DFT results

* monoclinic Cs₂Hg₂Se₃ in C2/m: HSE06 hybrid DFT mean atomic volume 36.5 Å3/atom
* AgAlSiTe4 in I-4: PET-OMAD-S (machine-learned potential) mean atomic volume 29.6 Å3/atom